First-principles data

Q: What does r2SCAN+rVV10 give for potassium chloroplatinite [P4/mmm, no. 123] (at a temperature of 300 K)?
A: The cubic anharmonic force as a percentage of the harmonic force at classical thermal displacements is 24, the four-phonon percentage of the total scattering rate of heat-carrying phonons is 13 and the percentage contribution of tunneling to thermal conductivity is 12.

Task: estimate the r2SCAN+rVV10 result for Ga$_{2}$AlAsTe$_{3}$ [Cm] (calculated at 600 K).
Answer: cubic anharmonic force as a percentage of the harmonic force at classical thermal displacements 25, four-phonon percentage of the total scattering rate of heat-carrying phonons 20 and percentage contribution of tunneling to thermal conductivity 2

Task: estimate the r2SCAN+U result for LuWO$_{4}$ [P2/c] (calculated at 600 K).
Answer: cubic anharmonic force as a percentage of the harmonic force at classical thermal displacements 20, four-phonon percentage of the total scattering rate of heat-carrying phonons 9 and percentage contribution of tunneling to thermal conductivity 14

Q: What does r2SCAN meta-GGA give for Ca$_{3}$C$_{3}$Se [P1] (calculated at 300 K)?
A: The cubic anharmonic force as a percentage of the harmonic force at classical thermal displacements is 16, the four-phonon percentage of the total scattering rate of heat-carrying phonons is 13 and the percentage contribution of tunneling to thermal conductivity is 8.

Q: What does r2SCAN+U give for SrFe$_{2}$(P$_{2}$O$_{7}$)$_{2}$ [P$\bar{1}$] (calculated at 600 K)?
A: The cubic anharmonic force as a percentage of the harmonic force at classical thermal displacements is 19, the four-phonon percentage of the total scattering rate of heat-carrying phonons is 23 and the percentage contribution of tunneling to thermal conductivity is 39.

Q: What does r2SCAN meta-GGA give for Dy$_{2}$O$_{2}$S [P$\bar{3}$m1] (calculated at 300 K)?
A: The cubic anharmonic force as a percentage of the harmonic force at classical thermal displacements is 14, the four-phonon percentage of the total scattering rate of heat-carrying phonons is 4 and the percentage contribution of tunneling to thermal conductivity is 1.

Task: estimate the r2SCAN meta-GGA result for Hg$_{3}$BeS$_{4}$ [I$\bar{4}$2m] (calculated at 300 K).
Answer: cubic anharmonic force as a percentage of the harmonic force at classical thermal displacements 24, four-phonon percentage of the total scattering rate of heat-carrying phonons 39 and percentage contribution of tunneling to thermal conductivity 31

Task: estimate the r2SCAN meta-GGA result for NiAl$_{2}$S$_{4}$ [P4$_{1}$22] (calculated at 600 K).
Answer: cubic anharmonic force as a percentage of the harmonic force at classical thermal displacements 24, four-phonon percentage of the total scattering rate of heat-carrying phonons 6 and percentage contribution of tunneling to thermal conductivity 10

Task: estimate the r2SCAN+U result for BaCrF$_{5}$ [P2$_{1}$2$_{1}$2$_{1}$] (calculated at 300 K).
Answer: cubic anharmonic force as a percentage of the harmonic force at classical thermal displacements 19, four-phonon percentage of the total scattering rate of heat-carrying phonons 11 and percentage contribution of tunneling to thermal conductivity 25

Q: What does r2SCAN+U give for FeTiF$_{6}$ [P$\bar{1}$] (calculated at 300 K)?
A: The cubic anharmonic force as a percentage of the harmonic force at classical thermal displacements is 21, the four-phonon percentage of the total scattering rate of heat-carrying phonons is 19 and the percentage contribution of tunneling to thermal conductivity is 17.

Task: estimate the r2SCAN+rVV10 result for CdAs2 [P41212] (at 300 K).
Answer: cubic anharmonic force as a percentage of the harmonic force at classical thermal displacements 19, four-phonon percentage of the total scattering rate of heat-carrying phonons 11 and percentage contribution of tunneling to thermal conductivity 3

Task: estimate the r2SCAN+rVV10 result for SrCaS$_{2}$ [P4/nmm] (calculated at 300 K).
Answer: cubic anharmonic force as a percentage of the harmonic force at classical thermal displacements 17, four-phonon percentage of the total scattering rate of heat-carrying phonons 9 and percentage contribution of tunneling to thermal conductivity 1